Task: estimate the DFT-r2SCAN result for ZrNbSi in I4/mmm (spin-orbit: if heavy).
Answer: r2SCAN square-wire resistivity ρ (w = 8 nm, T = 300 K, any SOC correction included) 33.1 micro-ohm cm

Task: estimate the HSE06, on the structure from r2SCAN+rVV10 result for CdGaAsS in R3m.
Answer: ε$_{∞}$ (HSE06) 7.77